DFT results

## InAl3N4 (space group P-43m)
the study of doping limits (r²SCAN, against HSE06's band edges) results
p-type pinning energy relative to the VBM: 0.50 eV
n-type Fermi-level pinning position below the conduction band edge: -0.69 eV
higher of the two doping limits, each measured into the gap from its band edge: 0.50 eV

## Zn15SnTe16 (space group I-43m, #217)
the study of doping limits (r²SCAN+rVV10, against HSE06's band edges) results
p-type pinning energy relative to the VBM: -0.60 eV
n-type Fermi-level pinning position below the conduction band edge: 1.34 eV

## BaCaAgIO6 (space group Pc, #7)
the study of doping limits (r²SCAN, against HSE06's band edges) results
p-type pinning energy relative to the VBM: 1.07 eV

## CaMgSeS (space group R3m, #160)
the study of doping limits (r²SCAN+rVV10, against HSE06's band edges) results
p-type pinning energy relative to the VBM: -0.19 eV
n-type Fermi-level pinning position below the conduction band edge: 0.23 eV
higher of the two doping limits, each measured into the gap from its band edge: 0.23 eV

## Cu2Al2Si5Se10 (space group C2)
the study of doping limits (r²SCAN+rVV10, against HSE06's band edges) results
p-type pinning energy relative to the VBM: 0.64 eV
n-type Fermi-level pinning position below the conduction band edge: 0.56 eV
lower of the n-type and p-type doping limits: 0.56 eV

## Ba2AgO(PO4) (space group Pbcm, #57)
the study of doping limits (r²SCAN, against HSE06's band edges) results
p-type pinning energy relative to the VBM: 0.76 eV
n-type Fermi-level pinning position below the conduction band edge: 2.14 eV

## ScGaS3 (space group Cmc21)
the study of doping limits (r²SCAN+rVV10, against HSE06's band edges) results
p-type pinning energy relative to the VBM: 0.38 eV
n-type Fermi-level pinning position below the conduction band edge: 0.04 eV
lower of the n-type and p-type doping limits: 0.04 eV

## RhTaO4 (space group P2/c, #13)
the study of doping limits (r²SCAN, against HSE06's band edges) results
p-type pinning energy relative to the VBM: 0.63 eV
n-type Fermi-level pinning position below the conduction band edge: 1.18 eV
lower of the n-type and p-type doping limits: 0.63 eV

## SrBi2O6 (space group P-31m, #162)
the study of doping limits (r²SCAN, against HSE06's band edges) results
p-type pinning energy relative to the VBM: 1.95 eV
n-type Fermi-level pinning position below the conduction band edge: -1.12 eV

## ordered Sc0.8In0.2N (space group R-3m, #166)
the study of doping limits (r²SCAN+rVV10, against HSE06's band edges) results
p-type pinning energy relative to the VBM: 0.08 eV
n-type Fermi-level pinning position below the conduction band edge: -0.45 eV

## Ba4HfN4 (space group P-1, #2)
the study of doping limits (r²SCAN, against HSE06's band edges) results
p-type pinning energy relative to the VBM: 0.62 eV
n-type Fermi-level pinning position below the conduction band edge: 0.09 eV

## YAg4Sc3S8 (space group P3m1)
the study of doping limits (r²SCAN, against HSE06's band edges) results
p-type pinning energy relative to the VBM: 0.88 eV
n-type Fermi-level pinning position below the conduction band edge: 1.27 eV
lower of the n-type and p-type doping limits: 0.88 eV